DFT results

1. Ta5Rh in P4/mmm, -1% biaxial strain in the (001) plane: PET-OMat-S (machine-learned potential) (remark: without LO-TO splitting) highest phonon wavenumber at q = 0 (without LO–TO splitting) 181 1/cm